Calculated properties

| compound | symmetry | method | result |
|---|---|---|---|
| FeMnP₂ | Pmn2₁ | r2SCAN | net magnetic moment μ 0.26 μB per atom |
| FeNi₅Pt₆ | Immm | r2SCAN | EFG Vzz (Fe) -1.31 ×10²¹ V/m²; EFG asymmetry (Fe) 0.08 |
| PbSeBr6 | R-3 | HSE06 | calculated minimum direct band gap 1.91 eV; calculated fundamental gap including spin–orbit effects 1.50 eV; calculated lowest direct bandgap including spin-orbit interaction 1.50 eV |
| GaPdY₂ | P2₁/m | r2SCAN | density of states at the Fermi level 0.62 per eV per atom |